DFT results

PdCu₄Al₂ (I4/mmm)
functional: r²SCAN
field gradient Vzz (Pd): -0.47 ×10²¹ V/m²
field gradient's asymmetry (Pd): 0.26
quadrupole coupling size (Pd): 7.50 MHz
highest NQR line (Pd): 2.22 MHz
field gradient Vzz (Al): -0.39 ×10²¹ V/m²
field gradient's asymmetry (Al): 0.08